First-principles data

r2SCAN gives an excess hydrogen atom in a-TaN (in one cell, at the highest saddle of the easiest endless path, with nearby atoms N 1.31, Ta 1.90, Ta 2.38 Å away) (remark: a learned potential made the glass) an imaginary vibrational frequency of H in the fixed host (lowest of three modes) of 1288 cm⁻¹, a vibrational frequency of H in the fixed host (middle of three modes) of 736 cm⁻¹ and a vibrational frequency of H in the fixed host (highest of three modes) of 1641 cm⁻¹.
r2SCAN gives an excess hydrogen atom in a-MoN (in one cell, at the highest saddle of the easiest endless path, with nearby atoms Mo 1.70, Mo 1.76, Mo 1.78, N 1.92 Å away) (remark: a learned potential made the glass) an imaginary vibrational frequency of H in the fixed host (lowest of three modes) of 554 cm⁻¹, a vibrational frequency of H in the fixed host (middle of three modes) of 1720 cm⁻¹ and a vibrational frequency of H in the fixed host (highest of three modes) of 2086 cm⁻¹.